Simulation summary

With hybrid DFT (HSE06), we obtain for neutral Ga_i in In4Ga3Sb7 (space group I-4m2) (28-atom cell, μ_i = μ_i(pure element)) (remark: doubtful: it includes the strain energy of another functional's geometry) an E_form of 1.95 eV. With DFT (LDA), we obtain for the (110) surface of NbVMn2 (space group P4/mmm) (8.3 Å film) (remark: doubtful) a total magnetic moment per atom of 0.16 μ_B/atom. With HLE16, we obtain for Ga3B2P5 (space group R3m) a computed widest DOS gap near the Fermi level E_F of 1.194 eV and a computed E_LUMO − E_HOMO of 1.194 eV. Calculations on Rb5AuO2Te (space group P4/mmm) with DFT-PBEsol yield a compression modulus of 22 GPa. Calculations on CoNi3Pt4 (space group I4/mmm) with DFT-PBEsol yield a formation energy per atom of -0.08 eV atom⁻¹. Calculations on the (10-11) HfZr2 surface (space group P6/mmm) (film thickness 10.0 Å) with DFT (r2SCAN) yield a computed electronic band gap of 0.00 eV. Experimentally, bulk HfZr2 (phase not stated) has a band gap of 0 eV (a metal, no gap). Calculations on a (10-10) surface slab of CoPt (around 9 angstroms thick, outermost platinum swapped out for nickel) with HSE03 yield a workfunction of 4.85 eV. With PET-OMat-S (machine-learned potential), we obtain for BaSrCa2Cu2N2 (space group Amm2) a volume of 22.9 Å³ per atom.